{"formula": "P on the Si site at the coincidence interface between tetragonal WSi₂(110) and N-terminated TiN(111)", "case": "lowest-energy site, one solute atom per 0.71 nm², 4:9 surface unit cell match, twist angle 0.2°, TiN strain 1.2% and 0.4%", "xc": "DFT-r2SCAN", "remark": "an idealized interface, with no sites tried inside the TiN", "shortest P-W distance from the solute [Å]": 2.41, "shortest P-Si distance from the solute [Å]": 2.52, "Bader charge of the P solute [e]": -0.83, "Voronoi volume of the P solute [Å³]": 15.1}